DFT results

At the HSE06 level, a neutral Sn-on-Ti antisite in Ba2TiSnO6 [Fm-3m] (40-atom cell) shows a computed widest gap near the Fermi level of 4.591 eV and a computed gap between filled and empty levels of 4.591 eV.

According to HSE06, TaVO5 [Pnma] has a computed widest gap near the Fermi level of 3.487 eV and a computed gap between filled and empty levels of 3.487 eV.

According to HSE06, a neutral Bi vacancy defect (VBi) in BiTeI [P3m1] (cell size N_atoms = 27) has a computed widest gap near the Fermi level of 1.083 eV, a computed gap between filled and empty levels of 0.445 eV, a net spin moment of the cell of 3 μB and a largest spin moment on one atom of 0.499 μB. Experiment gives undoped BiTeI (P3m1) an optical gap of 0.46 eV (E parallel to c, possibly direct transition).

According to PBEsol+D3(BJ), ordered Cd₀.₅Zn₀.₅Te [R3m] has a computed widest gap near the Fermi level of 0.667 eV and a computed gap between filled and empty levels of 0.667 eV.